DFT results

Compound, Symmetry, Case, Functional, Result
monoclinic Li2ZrS3, C2/c, -, r2SCAN, ρ 3.12 g/cm^3; decomposition energy ΔEd (compound minus competing phases) 18 meV per atom; cohesive energy 4.66 eV per atom
CoSbTe, P213, -, HSE06, theoretical Eg 0.85 eV
LiGe(CN2)N, P3m1, -, r2SCAN, enthalpy of formation -0.21 eV per atom
cubic Cs2LiAlH6, Fm-3m, -, "a learned potential, on a structure that the potential relaxed and DFT didn't", "equilibrium volume V0 from ML force field relaxation only (no DFT relaxation) 14.52 A^3/atom; formation energy from a machine-learning potential on its own relaxed structure without DFT relaxation -0.297 eV per atom; machine-learned force field energy above the hull of competing phases (MLFF-optimised geometry, not optimised by DFT) 74 meV per atom"
tetragonal CuZnPS4, I-4, -, HSE06, enthalpy of formation -0.52 eV per atom
NH4Br, P-43m, -, HSE06, theoretical Eg 5.50 eV
monoclinic Zn(NH3)CN2, P21/c, -, r2SCAN+rVV10, theoretical Eg (direct) 3.55 eV
cubic LaPt, Fm-3m, -, r2SCAN+rVV10, total magnetic moment per atom 0.00 μB per atom
orthorhombic RbCuO, Cmcm, -, HSE06 with spin-orbit coupling, theoretical Eg 2.24 eV
Li2Hg2AlP3, Imm2, -, "r2SCAN, averaged at 300 K", average effective mass of holes 0.29 mₑ
rhombohedral RbAuF6, R-3, -, r2SCAN, ρ 5.16 g/cm^3; decomposition energy ΔEd (compound minus competing phases) -175 meV per atom
triclinic LiZn3BO5, P1, -, r2SCAN, total magnetic moment per atom 0.00 μB per atom
orthorhombic SrZn2, Imma, "wavelength: 633, thickness: 10", PBEsol, minimum plasma energy over polarizations 3.52 eV; power reflection coefficient at 633 nm 68 %; localised surface plasmon Q factor (−ε1/ε2) for 633 nm light 0.62; lightness L* 85; CIE a* 0.00; yellowness (b*) 4
monoclinic Hg2(CN2)Cl2, P21/c, -, "r2SCAN, of the electrons alone, at long wavelengths", n 2.041; birefringence Δn 0.268
orthorhombic PbSnI4, Pmm2, -, r2SCAN, mh* along the heaviest direction 1.08 mₑ; splitting between the top two valence bands at the VBM 0.46 eV; minimum interband spacing to the next-higher band over near-edge electron states 0.29 eV; minimum energy spacing between the highest and second-highest valence bands near the band edge 0.40 eV; absolute CBM offset between spin channels 0.00 eV; absolute VBM offset between spin channels 0.00 eV
hexagonal CaCdZn4, P-6m2, -, r2SCAN, spin polarization P of the electric current (P < 0 for minority spin) 0.0 %; min. plasma freq. over all directions 5.46 eV; maximum plasma frequency over all directions 6.51 eV; ρ × λ 13.5 10⁻¹⁶ Ω m²; ρλ figure of merit along the optimum axis 12.0 10⁻¹⁶ Ω m²; resistivity–mean free path product along the least favorable axis 14.5 10⁻¹⁶ Ω m²